DFT results

1. reaction Rh(EtCp)(chd)* → Rh(chd)* + (EtCp)* on Rh(111) precovered with 7.6 CO per nm², 1.57 nm² cell, chd: 1,3-cyclohexadiene: r2SCAN+rVV10//rev-vdW-DF2 (remark: the same calculation in rev-vdW-DF2 missed its lab check on clean surfaces' barriers; a lower path may have been missed; any barrier to entering the layer is left out; DFT didn't follow the whole path; the slab's lower magnetic state isn't used) TS energy vs. gas-phase reactant -2.41 eV